{"formula": "reznitskyite (CaMgVO₄F)", "xc": "r2SCAN", "mean on site force constant (Ca) [N/m]": 104, "mean on site force constant (Mg) [N/m]": 188, "mean on site force constant (V) [N/m]": 831, "mean on site force constant (O) [N/m]": 246, "mean on site force constant (F) [N/m]": 144}